Simulation summary

| Compound | System | Functional | Remark | Peak cross-section of the O K-edge absorption (1st of 3 peaks) [Mb] | Peak cross-section of the O K-edge absorption (2nd of 3 peaks) [Mb] | Peak cross-section of the O K-edge absorption (3rd of 3 peaks) [Mb] |
|---|---|---|---|---|---|---|
| low-density amorphous InGaZnO4 (5.53 g/cm³) | O atom (neighbours Zn at 1.89 Å (which has 4 O), Zn at 1.94 Å (4 O), In at 2.19 Å (6 O), In at 2.21 Å (5 O)), sample 5, generated by quenching, no defect introduced, smeared by 1 eV, energy axis anchored to the peak position measured for ZnO | r2SCAN with a full core hole | not checked against measurements; a learned potential made the glass | 0.81 | 0.90 | 0.67 |